DFT results

formula & system & method & net Bader charge on N in the ground state [e] & change in N Bader charge relative to the perfect crystal [e] \\
\hline
beta-trisilicon tetranitride & Pb_Si defect, charge 0, atom: N with 2 Si at 1.69 Å and 1 Pb at 2.04 Å, 2.0 Å from the defect & r²SCAN & -1.98 & 0.33 \\